Formula & Symmetry & System & Method & Remark & Result \\
\hline
MgPd2(001) slab & Pnma, No. 62 & slab thickness = 8.1 Å & MGGAC & - & electron work function 4.1 eV \\
K2PtAs2 & C2/c & neutral As interstitial, 30-atom cell & BLYP & doubtful & total magnetization of the cell 0.330 Bohr magnetons; largest atomic spin magnetic moment 0.072 Bohr magnetons \\